Computed values

## interstitial O near the a-HfO$_2$/a-In$_3$GaZn$_2$O$_8$ interface, located 0.3 Å from interface 2 within a-In$_3$GaZn$_2$O$_8$, at q = 0 bonded to 1 Hf + 1 In + 1 O, at q = -2 bonded to 2 Hf + 1 In
HSE06 results
remark: one site in one model; its depth differs with its charge; this method missed its lab check
A$_{iso}$(17O) of the atom with the highest spin population, q = -1: -52.8 MHz

## one chlorine atom introduced into the amorphous Ta$_{75}$Si$_{25}$ structure, in one cell, at the highest saddle of the easiest endless path, with nearby atoms Ta 2.33, Ta 2.34, Ta 2.40, Ta 2.41, Ta 2.95 Å away, without zero-point energy
r2SCAN results
remark: not checked against measurements; a most stable site has a host atom moved to another place, and a lower one may have been missed; for H in metallic glasses such barriers are mostly above the measured ones; a learned potential made the glass
E$_a$ for diffusion: 2.19 eV

## a single Mg adatom on Ru(0001), with a full layer of H in fcc hollows
RPBE results
remark: the same calculation in r2SCAN+rVV10 missed its lab check on barriers
lowest hopping diffusion barrier: 0.299 eV

## aqueous binding of C$_2$O$_4$²⁻ to [VO(H$_2$O)$_5$]²⁺ yielding [VO(C$_2$O$_4$)(H$_2$O)$_3$] + 2 H$_2$O, ligand, in any protonation state: oxalate
ωB97M-V/C-PCM//B3LYP-D4 with no outer waters results
remark: the same calculation in ωB97M-V/SMD missed its lab check
log10 of the complex formation constant at 25 °C: 31.6

## ClF3 adsorbed on Si(111), with one Cl on each top Si atom, coverage 0.87 per nm², intact
HSE06-D3//r2SCAN+rVV10 results
remark: not checked against measurements; at best metastable, as a reacted form is lower in r2SCAN+rVV10
adsorption energy (negative if bound): -0.18 eV

## initially bare Pd(100), after adsorbing 6.6 Cl per nm², 1.21 nm² cell
r2SCAN+rVV10 results
remark: from a provisional projection; its electronic state is in doubt; r2SCAN+rVV10's magnetism here may be an artefact
average ICOHP of the Cl-Pd bonds for added Cl coordinated to 4 Pd: -1.18 eV
mean ICOBI per Cl–Pd bond, added Cl with 4 Pd neighbours: 0.18

## non-polar orthorhombic (Pbcn) Hf0.5Zr0.5O2 with La on 6.25% of the cation sites and Cl on 3.12% of the anion sites, stress-free, one quasi-random Hf15Zr15La2O62Cl2 cell
r2SCAN+rVV10 results
average volume per cation: 37.20 Å3

## reaction C2H6* → 2 CH3* on Al/Cu-terminated θ-CuAl2(101)
harmonic transition-state theory on RPBE//rev-vdW-DF2 results
log10 of the backward rate constant in site⁻¹ s⁻¹ at 300 °C and unit coverages: -6.2
log10 of the probability of reaction per surface impingement from the gas at 300 °C: -22.6